Simulation summary

compound  space group  case  functional  result
Si2GeN4  P1  -0.5% uniaxial strain along [010]  DFT (PBEsol)  maximum distance from N to its first-shell neighbors 1.856 Å; average lateral strain 0.126 %
Hf2ZrTiN4  P2/m  -1% biaxial strain parallel to (001)  DFT (PBE)  maximum distance from N to its first-shell neighbors 2.266 Å; perpendicular strain ε⊥ along the (001) normal 0.822 %